InS, 2D form, in-plane uniaxial ε = +1.6%, ⊥ shortest lattice translation, other dimensions kept constant by HSE06 → ionization potential (IP) 6.83 eV